DFT results

We ran r²SCAN on Na2AuSb (space group Cmcm) and found that its Au Bader charge is -0.71 e.